Calculated properties

The (001) surface of Mg8AuAl2 in Immm (14.3 Å film) was studied in r²SCAN, where its nearest-neighbor distance averaged over all atoms equals 2.839 angstrom, its extent of the slab's atomic coordinates along the surface normal equals 12.35 angstrom and its closest atom–atom distance equals 2.694 angstrom.
Within vdW-DF3-opt2, ordered Hf0.8Ti0.2N in I4/m (remark: doubtful: it includes the strain energy of another functional's geometry) is found to have a formation energy per atom of -1.97 eV atom⁻¹.